Calculated properties

## rhombohedral bismuth (R-3m), (11-20) facet, 11.4 Å slab
PBEsol results
work function: 4.15 eV
observed: Bi (R-3m): work function 4.4 eV (average over several experimental determinations)